Calculated properties

With r2SCAN+rVV10, we obtain for BN:H glass (45 at.% B, 45 at.% N and 10 at.% H, density 2.559 g/cm³) (remark: a learned potential made the glass) a Cahill-Pohl minimum thermal conductivity at 300 K of 1.9 W/(m K), a Cahill-Pohl minimum thermal conductivity at high temperature of 3.6 W/(m K), a longitudinal speed of sound of 11.3 km/s and a transverse speed of sound of 6.57 km/s.
Calculations on amorphous Nb36Ti36Ta28 oxide with r2SCAN+rVV10 (remark: a learned potential made the glass) yield a Cahill-Pohl minimum thermal conductivity at 300 K of 0.85 W/(m K), a Cahill-Pohl minimum thermal conductivity at high temperature of 0.93 W/(m K), a longitudinal speed of sound of 4.52 km/s and a transverse speed of sound of 2.49 km/s.